First-principles data

La3Pd2B2N3 [I4/mmm] was studied in r2SCAN, where its real part of the dielectric function at 633 nm equals 1.6 and its imaginary part of the dielectric function at 633 nm equals 4.3.
Within r2SCAN+rVV10, ZnInSnSe4 [Imma] is found to have a real part of the dielectric function at 633 nm of 9.4 and an imaginary part of the dielectric function at 633 nm of 2.3.
Sr3Mg2Sn9 [Immm] was studied in r2SCAN, where its real part of the dielectric function at 633 nm equals -5.4 and its imaginary part of the dielectric function at 633 nm equals 22.
ScZrNi2Sb2 [I-42d] was studied in r2SCAN, where its real part of the dielectric function at 633 nm equals 17 and its imaginary part of the dielectric function at 633 nm equals 10.
Within r2SCAN, BaIrCuZn [R3m] is found to have a real part of the dielectric function at 633 nm of -1.2 and an imaginary part of the dielectric function at 633 nm of 15.
Within r2SCAN, LiPtIn2 [Fm-3m] is found to have a real part of the dielectric function at 633 nm of 1.0 and an imaginary part of the dielectric function at 633 nm of 8.9.
Y2NiRh [P2_1/m] was studied in r2SCAN, where its real part of the dielectric function at 633 nm equals -3.6 and its imaginary part of the dielectric function at 633 nm equals 26.
Within r2SCAN, LaZr2Pt2 [I4/mmm] is found to have a real part of the dielectric function at 633 nm of 0.90 and an imaginary part of the dielectric function at 633 nm of 21.
IrInSn3 [Pmma] was studied in r2SCAN, where its real part of the dielectric function at 633 nm equals 0.29 and its imaginary part of the dielectric function at 633 nm equals 23.
SrLaPt2P2 [P63/mmc] was studied in r2SCAN, where its real part of the dielectric function at 633 nm equals 2.2 and its imaginary part of the dielectric function at 633 nm equals 7.4.
Within r2SCAN, Zr2Co2Ag [P4/mbm] is found to have a real part of the dielectric function at 633 nm of 2.5 and an imaginary part of the dielectric function at 633 nm of 25.
HfMo7 [Im-3m] was studied in r2SCAN, where its real part of the dielectric function at 633 nm equals -2.5 and its imaginary part of the dielectric function at 633 nm equals 33.
Within r2SCAN, SrLa2Pt [R3m] is found to have a real part of the dielectric function at 633 nm of -6.2 and an imaginary part of the dielectric function at 633 nm of 12.
Within r2SCAN, Sc3Pd2Ga4 [C2/m] is found to have a real part of the dielectric function at 633 nm of -2.5 and an imaginary part of the dielectric function at 633 nm of 17.
CaMgIr [Pnma] was studied in r2SCAN, where its real part of the dielectric function at 633 nm equals -0.99 and its imaginary part of the dielectric function at 633 nm equals 19.
Within r2SCAN+rVV10, Y2ZnTe [R-3m] is found to have a real part of the dielectric function at 633 nm of -0.70 and an imaginary part of the dielectric function at 633 nm of 9.2.